Calculated properties

compound & space group & case & method & remark & μ(Mn) [μ_B] \\
\hline
CuAl2 & I4/mcm & Mn on Cu's site, θ phase structure, 96-site supercell & r2SCAN & the functionals find different magnetic states & 2.79 \\